{"formula": "Ru4AlGe5", "sg": "Amm2", "xc": "r²SCAN", "magnetic moment [μB/atom]": 0.2}
{"formula": "Ir2PbGe", "sg": "Pmc21", "xc": "PBEsol", "remark": "doubtful: the cell and its end members may not have kept one structure", "energy of mixing from IrGe and IrPb in the Pnma structure [meV/atom]": 135.9}
{"formula": "hexagonal Pt2Si3", "sg": "P6_3/mmc", "case": "Pt-site Re, 6.25% Re doping", "xc": "v2-sregTM", "density of states within about 0.4 eV of the Fermi level [states/eV per atom]": 0.282}
{"formula": "orthorhombic AgCuAu2Sn2(110) surface", "sg": "Cmme", "case": "5.3 Å slab", "xc": "PBEsol", "work function [eV]": 4.5}
{"formula": "trigonal Mg3Y3Pt2Al", "sg": "P31m", "xc": "TPSS", "density of states within about 0.4 eV of the Fermi level [states/eV per atom]": 0.683}
{"formula": "Au2SnSb", "sg": "R-3m", "xc": "r2SCAN+SOC", "remark": "doubtful: it includes the strain energy of another functional's geometry", "formation energy [eV/atom]": -0.1}
{"formula": "Ca2Mn3FeC4", "sg": "C2", "xc": "PBEsol", "magnetic moment [μB/atom]": 0.2}
{"formula": "VMo4Ir5", "sg": "P4/mmm", "xc": "PET-OMAD-S (machine-learned potential)", "remark": "without LO-TO splitting", "highest zone-center phonon [cm-1]": 283}
{"formula": "tetragonal RhIn5", "sg": "I4/mcm", "case": "In-site Mg (10-fold site), 1 out of 20", "xc": "r2SCAN+rVV10", "substitution energy [eV]": -0.3}
{"formula": "orthorhombic Ta5WAs6", "sg": "Amm2", "xc": "PBEsol", "density of states within about 0.4 eV of the Fermi level [states/eV per atom]": 0.481, "energy of mixing from WAs and TaAs in the Cmcm structure [meV/atom]": -9.342}
{"formula": "monoclinic Mg3Cd2HgTe6", "sg": "Cm", "case": "neutral vacancy on the Cd sublattice (site 1 of 2), relative to the pure elements, supercell of 36 atoms", "xc": "r²SCAN", "formation energy [eV]": 3.1}
{"formula": "tetragonal La5CoSn", "sg": "P4/mmm", "case": "Co-site Rh, 1 out of 4", "xc": "HSE06", "density of states within about 0.4 eV of the Fermi level [states/eV per atom]": 0.912}